Simulation summary

At the DFT-r2SCAN level, HfRuTi2N2 (Pm) shows an avg. NN distance at the Ru site (3 neighbors) of 2.177 Å.